Computed values

CH4 adsorbed on bare α-quartz SiO2(0001), closed by siloxane bridges (coverage 0.70 per nm², intact) was studied in r²SCAN+rVV10 (remark: not checked against measurements), where its adsorption energy (negative if bound) equals -0.12 eV.
CF3 adsorbed on Si(100)-(2×1), with one OH and one H on each dimer, and every OH on the same side of the row (coverage 0.85 per nm², intact) was studied in ωB97M-V//r²SCAN+rVV10 (remark: not checked against measurements; at best metastable, as a reacted form is lower in r2SCAN+rVV10; a bond of the surface opens), where its adsorption energy (negative if bound) equals -1.07 eV.
Within ωB97M-V//r²SCAN+rVV10, BF3 adsorbed on fluorinated monoclinic HfO2(001), with 7.6 bridging F per nm² (coverage 0.95 per nm², intact) (remark: not checked against measurements; one of several forms of this termination; the surface is metastable, as it has a lower form) is found to have an adsorption energy (negative if bound) of -1.57 eV.
Within r²SCAN+rVV10, hydroxylated α-Al2O3(0001) (15.3 bridging OH per nm²) with adsorbed Cr(CO)6 (0.73 intact molecules per nm²) (remark: not checked against measurements) is found to have an adsorption energy (negative if bound) of -0.45 eV.